- I-42m Cu2ZnGeSe4(101) on Cmcm TlI(010): r²SCAN+rVV10 with HSE06 band edges (remark: this method missed its lab check) conduction offset (film less substrate) -0.57 eV
- P21/c Bi2O3(10-1) on R-3m Ge4As2Te7(0001): r²SCAN+rVV10 with HSE06 band edges (remark: this method missed its lab check) conduction offset (film less substrate) 1.65 eV
- β-KBiS2(10-11)/trigonal HfS2(0001): r²SCAN+rVV10 with HSE06 band edges (remark: this method missed its lab check) conduction offset (film less substrate) 0.88 eV
- Fm-3m PbSe(100) on P42/mnm FeGa3(001): r²SCAN+rVV10 with HSE06 band edges (remark: this method missed its lab check) conduction offset (film less substrate) -0.46 eV